r2SCAN+U run on α-quartz-type BeF₂(011̄2) slab finished: γ_surf = 0.84 J m⁻²
r2SCAN+rVV10 run on Bi₂Sb₂Te₃Se₃(101̄7) slab (space group R3m) finished: γ_surf = 0.46 J m⁻²
r2SCAN run on Ca₂MgWO₆(111̄) slab (space group P2₁/c) finished: γ_surf = 1.33 J m⁻²
r2SCAN run on Tb₂Co₃Ge₅(011) slab (space group Ibam) finished: γ_surf = 1.39 J m⁻²
r2SCAN run on Sc₃As₂S(010) slab (space group Immm) finished: γ_surf = 0.70 J m⁻²
r2SCAN run on double perovskite La₂NiPtO₆(100) slab finished: γ_surf = 1.45 J m⁻²
r2SCAN run on Dy₂Ni₃Ga₅(001) slab (space group Ibam) finished: γ_surf = 1.51 J m⁻²
r2SCAN run on Ti(CO₃)₂(102) slab (space group P2₁/c) finished: γ_surf = 0.70 J m⁻²
r2SCAN run on 27R-SiC(101̄1) slab (space group R3m) (remark: may be polar) finished: γ_surf = 3.34 J m⁻²; vs experiment: SiC (phase not stated): mean surface energy = 2.8 J/m² (ceramic)
r2SCAN+rVV10 run on LiBiSnTe₃(112̄0) slab (space group P3m1) finished: γ_surf = 0.51 J m⁻²
r2SCAN run on Hf₂Pd₃Zn(101̄0) slab (space group P3̄m1) finished: γ_surf = 1.66 J m⁻²
r2SCAN run on Heusler MgPd₂Sb(110) slab finished: γ_surf = 0.78 J m⁻²
r2SCAN+rVV10 run on alpha-CaAlF₅(112̄) slab (space group C2/c) finished: γ_surf = 0.60 J m⁻²
r2SCAN run on ordered Ta₀.₅Nb₀.₅O₂(110) slab (space group I4₁md) finished: γ_surf = 1.09 J m⁻²
r2SCAN run on monazite-type PbSeO₄(010) slab finished: γ_surf = 0.28 J m⁻²
r2SCAN run on CaAgGa6 (space group P4/mmm), (100) surface finished: γ_surf = 0.71 J m⁻²